| Formula | Space group | System | Theory | Theoretical direct gap Eg,dir [eV] |
|---|---|---|---|---|
| BaHfSe₃ | P1̄ | - | TPSS | 0.265 |
| AgP₃O₈(110) slab | C2/m | 4.1 Å thick film | HSE06 | 5.149 |
| Mo₃S₂Se₃Te | Cm | sheet, 2-layer slab | HISS | 1.078 |
| MgCdTe₂(110) slab | Pmc2₁ | 15.8 Å thick film | r2SCAN | 2.234 |